Simulation summary

compound  system  functional  result
gaseous AlMe(vinyl)  name: methyl(vinyl)aluminium  ωB97M-V without VV10//ωB97X-D3(BJ)  permanent electric dipole moment 0.35 D
gaseous In(NH2NH)(CH3)2  -  ωB97X-D3(BJ)  magnitude of the dipole moment 0.98 D
gaseous Hf(OSiH2OSiH2OSiH2(cyclo[CHCHCHCHCH]))(CH3O)3  -  ωB97X-D3(BJ)  magnitude of the dipole moment 1.98 D
gaseous TiCpCl3  name: trichloro(cyclopentadienyl)titanium  ωB97M-V without VV10//ωB97X-D3(BJ)  permanent electric dipole moment 4.60 D